HSE gives an In vacancy near the interface of Al2O3 on In-terminated InP(001) (0.2 Å into the InP from interface 1, the upper cation-terminated (001) face of InP against Al2O3, at a site bonded to 3 O + 2 P) (remark: one site in one model; one charge is only metastable; includes a wider rearrangement of the stack; not converged with the cell's size; a charge may be bound only by the small cell; this method missed its lab check; includes rebonding) a vertical level above valence band of InP (charge -2 to -1) of 0.29 eV and a mass-weighted displacement ΔQ between the charge states (-1/-2) of 20.2 amu^½ Å.